Q: What does r2SCAN+rVV10 give for trigonal La3TeS2 [P-3m1]?
A: The main component Vzz of the EFG tensor at Te is 3.63 ×10²¹ V/m², the tellurium electric field gradient (EFG) asymmetry parameter is 0.00, the main component Vzz of the EFG tensor at S is -0.29 ×10²¹ V/m², the sulfur electric field gradient (EFG) asymmetry parameter is 0.00, the S quadrupolar coupling magnitude is 0.489 MHz and the highest pure quadrupole resonance frequency of sulfur is 0.244 MHz.

Task: estimate the r2SCAN result for orthorhombic CeFeH5 [Immm].
Answer: width of the hyperbolic region 0.74 eV and interband ε2 averaged over 800–2500 nm 3.3

Q: What does r2SCAN+rVV10 give for monoclinic MgIn2Bi2 [Cm]?
A: The ε″ (interband, 3 eV) is 18 and the ε″ (interband, 5 eV) is 4.0.

Q: What does r2SCAN give for monoclinic Ca8Sn2Ge [C2/m]?
A: The incompressibility is 28 GPa.

Task: estimate the r2SCAN+U result for monoclinic Na3CeI4Br2 [C2].
Answer: main component Vzz of the EFG tensor at Br 7.85 ×10²¹ V/m², bromine electric field gradient (EFG) asymmetry parameter 0.25, Br quadrupolar coupling magnitude 58.6 MHz and highest pure quadrupole resonance frequency of bromine 29.6 MHz

Q: What does r2SCAN give for trigonal CaAu2Zn2Ga [P-3m1]?
A: The ε″ (interband, 0.5 eV) is 70, the ε″ (interband, 0.75 eV) is 41, the ε″ (interband, 1 eV) is 22, the ε″ (interband, 1.25 eV) is 20, the ε″ (interband, 1.5 eV) is 22 and the ε″ (interband, 2 eV) is 17.

Q: What does r2SCAN give for rhombohedral ScMgAu4Al2 [R-3m]?
A: The plasma frequency is 5.88 eV, the square root of the mean-square Fermi velocity is 7.81 ×10⁵ m/s, the product of electrical resistivity ρ and carrier mean free path λ is 12.1 ×10⁻¹⁶ Ω m², the minimum unscreened plasma frequency is 5.66 eV, the maximum plasma energy ħω_p is 6.30 eV and the ρλ product along the best axis is 10.6 ×10⁻¹⁶ Ω m².

Q: What does r2SCAN+rVV10 shifted to the HSE06 gap give for Ca5GeSb2 [Pnma]?
A: The refractive index extrapolated to infinite wavelength is 3.31, the electronic contribution to the dielectric constant is 10.9, the real part of the complex refractive index at 589 nm is 4.21, the static electronic birefringence is 0.176, the birefringence at a wavelength of 589 nm is 0.346 and the photon energy at which the direct absorption coefficient reaches 1 μm⁻¹ is 1.16 eV.

Task: estimate the r2SCAN result for tetragonal Fe4Ni15Sb [P4/mmm].
Answer: Fe spin moment magnitude (with SOC) 3.21 μ_B

Task: estimate the r2SCAN result for hexagonal Hf3Ta2Ge3 [P63/mcm].
Answer: formation enthalpy -0.66 eV atom⁻¹

Task: estimate the r2SCAN result for Ca2UPuN4 [P2/m].
Answer: ⟨q_Bader⟩(Ca) 1.44 e, ⟨q_Bader⟩(U) 2.26 e, ⟨q_Bader⟩(Pu) 1.83 e and ⟨q_Bader⟩(N) -1.75 e

Task: estimate the r2SCAN shifted to the HSE06 gap result for DyMoB4 [Pbam] (remark: 4f levels left out).
Answer: computed absorption threshold measured from the band-gap energy 0.14 eV, photon energy at which the direct absorption coefficient reaches 10 μm⁻¹ 0.97 eV, direct absorption coefficient at 589 nm 53 per μm and limiting efficiency of a 0.5-micrometre-thick solar cell based on the direct absorption spectrum 12.8 %

Task: estimate the HSE06 result for Sr3WN4 [C2/c].
Answer: computed electronic band gap 3.05 eV

Q: What does r2SCAN give for InO(OH) [Pmn21]?
A: The valence-band separation Ev1 − Ev2 is 0.02 eV.

Q: What does r2SCAN give for orthorhombic CeNiScSe3 [Cmcm]?
A: The Ce 5d projected DOS at the Fermi level (states/eV per Ce atom) is 0.028, the Ce 4f projected DOS at the Fermi level (states/eV per Ce atom) is 0.029, the Ni 3d projected DOS at the Fermi level (states/eV per Ni atom) is 0.047, the Sc 3d projected DOS at the Fermi level (states/eV per Sc atom) is 0.052 and the Se 4p projected DOS at the Fermi level (states/eV per Se atom) is 0.006.

Q: What does r2SCAN+U+rVV10 give for monoclinic Ca3Mn5Cl16 [Cm]?
A: The saturation magnetization is 0.098 T.

Q: What does r2SCAN give for cubic NpP2O7 [Pa-3]?
A: The saturation magnetization is 0.20 T.

Task: estimate the r2SCAN+U result for Pu2Br3F [C2/m].
Answer: formation enthalpy -2.33 eV atom⁻¹

Q: What does r2SCAN give for orthorhombic VRhIrPt [Pmmm]?
A: The optical dielectric constant (real part, 633 nm) is -0.93 and the imaginary part of the dielectric function at 633 nm is 52.

Task: estimate the r2SCAN result for monoclinic Sr2Pd6GaSn [C2/m].
Answer: electronic density of states N(EF) with SO coupling 0.33 per eV per atom

Q: What does HSE06 give for rhombohedral MnPd3O8 [R-3m]?
A: The computed electronic band gap is 3.11 eV.

Q: What does r2SCAN give for tetragonal SmMn4Co8 [I4/mmm] (remark: 4f levels left out)?
A: The computed electronic band gap is 0.00 eV.

Task: estimate the r2SCAN result for trigonal NbWMn4 [P-3m1].
Answer: atomic volume 14.0 A^3/atom

Q: What does HSE06 give for La2MgAu4Ge3 [P-4m2]?
A: The computed electronic band gap is 0.00 eV.